First-principles data

PBE run on zinc-blende cadmium(II) sulfide, -1.5% biaxial strain in the (001) plane, other dimensions held (remark: doubtful) finished: mean high-frequency relative permittivity = 6.186, directionally averaged long-wavelength refractive index = 2.487 [experimental value: unstrained CdS (hawleyite, F-43m): refractive index = 2.5 (at 589 nm); unstrained CdS (zincblende, F-43m): electronic permittivity = 5.27]
PBEsol run on GeNiSi [F-43m, No. 216], +1% biaxial strain in the (001) plane finished: DOS near EF (about ±0.2 eV) = 0.333 states/eV per atom, average electron speed at the Fermi level = 7.528 10⁵ m/s, strain energy Es = 1.183 meV/atom, direction-averaged in-plane stress σip (positive for tension) = 1.543 GPa
HSE06@PBE run on AlGaInN3 [Cm, No. 8] finished: computed smallest valence-to-conduction band gap at the same k-point = 2.355 eV
PBEsol run on Ti3NiSi4 [Pm], at 7.5 GPa finished: a = 4.898 angstrom, b-axis lattice constant = 3.885 angstrom, unit cell dimension c = 5.671 angstrom, theoretical density = 4.992 g/cc, nearest-neighbor distance averaged over all atoms = 2.408 angstrom
r2SCAN run on Ga2InLuO6 [P-3m1, No. 164] finished: formation energy from the elements = -2.47 eV atom⁻¹
rev-vdW-DF2 run on NiAsSe3 [C2/m, No. 12], +4.5% shear strain between [100] and [010] finished: computed Eg = 0.00 eV
LDA run on NbTiO4 [I-4m2, No. 119] (remark: doubtful) finished: cell volume per atom = 11.8 Å³/atom
CHGNet 0.3.0 (machine-learned potential) run on Al2Ga4N3P3 [P3m1, No. 156], -1% biaxial strain in the (0001) plane finished: cell volume per atom = 15.4 Å³/atom
PBE run on FeCr3O6 [R3, No. 146], -1% biaxial strain in the (0001) plane finished: direction-averaged in-plane stress σip (positive for tension) = -2.737 GPa
SevenNet-l3i5 (machine-learned potential) run on CsTlF3 [Fm-3m] finished: formation energy from the elements = -2.31 eV atom⁻¹
LDA run on titanium(III) oxide chloride [Pmmn, No. 59], +1.5% biaxial strain in the (001) plane finished: DOS near EF (about ±0.2 eV) = 0.479 states/eV per atom, strain energy Es = 3.816 meV/atom, direction-averaged in-plane stress σip (positive for tension) = 2.833 GPa
PBE run on Tl3AsSe3 [R3m], +2% biaxial strain in the (10-10) plane finished: electron effective mass m* = 0.43 m_0